{"compound": "Pb3 Te4 Zn1", "space_group": "P-43m", "method": "DFT-LDA", "mean atomic volume [Å³ per atom]": 39.7}
{"compound": "Hg1 Pb1 Te3 Zn1", "space_group": "I4mm", "method": "r2SCAN meta-GGA", "mean atomic volume [Å³ per atom]": 29.1}